Compound	Space group	Theory	Net magnetic moment [μB per atom]
Mg2In2S5	P-3m1, No. 164	r2SCAN+rVV10	0.00
ScMn2Pd9	P4/mmm, No. 123	r²SCAN	0.00
Bi2WO6	C2/m, No. 12	r2SCAN+rVV10	0.00
La2Ni2Cd3	Cmmm, No. 65	r²SCAN	0.00